Simulation summary

crystal; system; functional; remark; reverse barrier referenced to the products adsorbed separately [eV]
dissociation of adsorbed CHCHC into adsorbed CHC and CH on the Ru/Si-terminated (110) surface of CsCl-structured RuSi bearing 14.4 Si atoms per nm²; cell cross-section 0.97 nm^2; optB88-vdW//rev-vdW-DF2; "the same calculation in rev-vdW-DF2 missed its lab check on clean surfaces' barriers; the surface itself rearranges; an adsorbed state may be short-lived; the barrier may be far too high, as the path may not begin at the reactant's lowest pose; the products may have a lower form, or attract"; 2.14
HCOOH* → CHOH* + O* on Ru(10-15) at a p-cymene precoverage of 0.6 nm⁻²; 1.69 nm² cell, cymene: p-cymene; r²SCAN+rVV10//rev-vdW-DF2; "the same calculation in rev-vdW-DF2 missed its lab check on clean surfaces' barriers; the barrier may be far too high, as the path may not begin at the reactant's lowest pose; the search may have missed a lower arrangement of the layer"; 1.52